We ran PET-OMAD-S (machine-learned potential) on the (11-20) surface of GaBSb2 (R3m) (6.1 Å film) and found that its specific surface energy is 0.5 J m-2.

We ran DFT-r2SCAN on the (111) facet of In3 Lu1 (Pm-3m) (7.8 Å film) (remark: doubtful: it includes the strain energy of another functional's geometry) and found that its specific surface energy is 0.7 J m-2.

We ran DFT-r2SCAN on the (110) surface of ScB2N3 (C2/m) (7.6 Å film) (remark: doubtful: it includes the strain energy of another functional's geometry) and found that its specific surface energy is 1.3 J m-2.

When the (10-10) facet of Hf1 Mo1 P1 (P-62m) (18.0 Å film) is calculated with DFT-PBE, the specific surface energy is 2.2 J m-2.

When the (0001) facet of hexagonal Ni3Sn (10.5 Å film) is calculated with DFT-PBE (remark: doubtful: it includes the strain energy of another functional's geometry), the specific surface energy is 1.3 J m-2.

We ran DFT-r2SCAN on the (111) facet of γ′-TaCo3 (10.4 Å film) and found that its specific surface energy is 3.1 J m-2.

We ran PET-OMat-S (machine-learned potential) on the (001) surface of Pt2Ni3Cu (P2/m) (18.7 Å film) and found that its specific surface energy is 1.5 J m-2.

We ran DFT-PBE on the (100) facet of Ge1 Sc2 Te4 (I-4m2) (8.9 Å film) and found that its specific surface energy is 0.2 J m-2.

When the (101) surface of SrCa (P4/mmm) (13.4 Å film) is calculated with DFT-PBEsol (remark: doubtful: it includes the strain energy of another functional's geometry), the specific surface energy is 0.4 J m-2.

When the (010) surface of TiGeSi (Fdd2) (4.3 Å film) is calculated with DFT-r2SCAN, the specific surface energy is 1.6 J m-2.

When the (100) facet of Sr2MgWO6 (strontium magnesium tungstate) (I4/m) (11.1 Å film) is calculated with PET-OMAD-S+D3(BJ) (machine-learned potential), the specific surface energy is 1.8 J m-2.

We ran vdW-DF2 on the (010) facet of SrSO3 (strontium sulphite) (P21/m) (13.1 Å film) and found that its specific surface energy is 0.8 J m-2.